DFT results

| Formula | Case | Functional | Remark | s-orbital spin population in the atom's PAW sphere [electrons] | p-projected spin density integrated over the atomic PAW sphere [electrons] | Local d spin magnetization in the PAW sphere [electrons] |
|---|---|---|---|---|---|---|
| InGaZnO4 with an amorphous structure | Ga atom (neighbours O at 1.83, 1.83, 1.86 and 1.89 Å; nearest metal Zn at 2.92 Å; 4.07 Å from the defect) at interstitial H (charge 0; as H on metal; nearest metals Zn at 1.8 Å, Zn at 2.7 Å, Ga at 3.0 Å, Ga at 3.3 Å and Ga at 3.3 Å) | HSE06 on r2SCAN geometries | a learned potential made the glass; this form is never the stable one in HSE06 | 0.001 | 0.004 | 0.002 |